DFT results

With r2SCAN+rVV10, we obtain for Ba2Lu2S5 [Amm2] an E_f of -2.37 eV per atom.

With DFT-r2SCAN, we obtain for Ac2CuNiO5 [Cmmm] an E_f of -2.45 eV per atom.

With DFT-PBE, we obtain for tetragonal LiMnTe₂ [I4̄2d] an E_f of -0.36 eV per atom.

With r2SCAN+rVV10, we obtain for orthorhombic molybdenum tetrafluoride (MoF₄) [Fddd] (no spin) an E_f of -2.44 eV per atom.

Calculations on monoclinic thallium hexafluoroantimonate (TlSbF₆) [C2] with DFT-r2SCAN yield an E_f of -2.45 eV per atom.

Calculations on orthorhombic Cs₃AgSn₄ [Imm2] with DFT-r2SCAN yield an E_f of -0.33 eV per atom.

Calculations on LaMgCo4 [F-43m] with DFT-PBE yield an E_f of -0.01 eV per atom.

With DFT-r2SCAN, we obtain for hexagonal GdGaAl [P6₃/mmc] an E_f of -0.62 eV per atom.

With DFT-r2SCAN, we obtain for NaLuAu2Cl6 [P-1] an E_f of -1.50 eV per atom.

With r2SCAN+rVV10, we obtain for trigonal Be₂CrO₄F₂ [P31m] an E_f of -2.39 eV per atom.

With DFT-PBE, we obtain for GdYSc2O6 [Pmc21] an E_f of -3.51 eV per atom.

Calculations on monoclinic NiOsO₃(OH) [Pc] with r2SCAN+U yield an E_f of -1.19 eV per atom.